Ga_{N} in GaN (net spin 3 μB at charge +1 and 2 μB at charge 0) was studied in DD-r2SCAN (remark: such values missed their lab check), where its emission width at 0 K (electron capture at charge +1) equals 0.41 eV and its emission width at 0 K (hole capture at charge 0) equals 0.39 eV.
Within DD-r2SCAN, V_{O} in cubic Y2O3 (space group Ia-3, no. 206) (net spin 0 μB at charge +2 and 1 μB at charge +1) (remark: such values missed their lab check) is found to have an emission width at 0 K (electron capture at charge +2) of 0.51 eV.
Within DD-r2SCAN, Cr_{Si} in low quartz (SiO2) (net spin 2 μB at charge 0 and 3 μB at charge -1) (remark: such values missed their lab check) is found to have an emission width at 0 K (electron capture at charge 0) of 0.65 eV and an emission width at 0 K (hole capture at charge -1) of 0.66 eV.
Cu_{Si} in 4H-SiC (on the hexagonal site of Si, net spin 2 μB at charge -1 and 1 μB at charge -2) was studied in HISS (remark: such values missed their lab check), where its emission width at 0 K (electron capture at charge -1) equals 0.35 eV and its emission width at 0 K (hole capture at charge -2) equals 0.35 eV.
Within r2SCAN meta-GGA, Zr_{Al} in AlN (net spin 0 μB at charge +1 and 1 μB at charge 0) (remark: such values missed their lab check) is found to have an emission width at 0 K (hole capture at charge 0) of 0.50 eV.
Within HSE06 hybrid DFT, Pd_{Si} in beta-Si3N4 (net spin 1 μB at charge -3 and 0 μB at charge -4) (remark: an unsure charge correction; such values missed their lab check) is found to have an emission width at 0 K (hole capture at charge -4) of 0.50 eV.
A vacancy of O in HfO2 (space group Pca21) (on the O site with 4 Hf neighbours at a mean 2.18 Å, net spin 0 μB at charge 0 and 1 μB at charge -1) was studied in DD-r2SCAN (remark: such values missed their lab check), where its emission width at 0 K (hole capture at charge -1) equals 0.48 eV.
V_{O} in beta-Ga2O3 (on the O site with 3 Ga neighbours at a mean 1.87 Å, net spin 1 μB at charge +1 and 0 μB at charge 0, in a metastable form at charge +1) was studied in DD-r2SCAN (remark: one charge is never the lowest (negative U); the host also self-traps holes; such values missed their lab check), where its emission width at 0 K (hole capture at charge 0) equals 0.53 eV.